(101) face of low-cristobalite SiO2 carrying 4.9 F atoms per nm², one impact of a neutral 50 eV Ar atom, incident along the normal, aimed at a point 0.1 Å from the highest Si atom, on a line that passes 0.72 Å from F 1.3 Å above the top and 0.10 Å from Si 0.1 Å below the top, slab at 0 K by RPBE on r2SCAN geometries (remark: not checked against measurements; one trajectory, not a mean) → E(relaxed slab) + E(departed species at rest) − E(initial slab) − E(free projectile) 4.10 eV